First-principles data

r2SCAN meta-GGA run on Pd3SrAs2 in C2/m finished: formation energy = -0.7 eV/atom
r2SCAN meta-GGA run on CrMn3Mg2S8 in C2/m finished: states at the Fermi level = 0.19 per eV per atom